Q: What does DFT-r2SCAN give for an O atom (bonded to 3 In and 1 Zn; 2.78 Å from the defect) at an O vacancy holding one H (charge -1; as H on metal; the missing O was bonded to 3 In; nearest metals In at 1.9 Å, In at 2.0 Å, In at 2.2 Å, Zn at 3.0 Å and In at 3.1 Å) in InGaZnO4 with an amorphous structure (remark: such values missed their lab check; a learned potential made the glass; it may ionize in a larger cell; metals trap two of the electrons, and in HSE06 such forms are almost never as stable as charge +1; the sign means little, as η is near 1)?
A: The electric quadrupole coupling constant C_Q of the O-17 nucleus is -1.80 MHz and the electric field gradient asymmetry parameter is 0.98.